Simulation summary

## BeZnTeS (Cm)
hybrid DFT (HSE06) results
remark: doubtful: it includes the strain energy of another functional's geometry
ΔH_mix relative to BeZnTe₂ (R3m) and BeZnS₂ (R3m): 66.09 meV/atom

## Be2Zn2TeS3 (Cm)
hybrid DFT (HSE06) results
remark: doubtful: it includes the strain energy of another functional's geometry
ΔH_mix relative to BeZnTe₂ (R3m) and BeZnS₂ (R3m): 109.2 meV/atom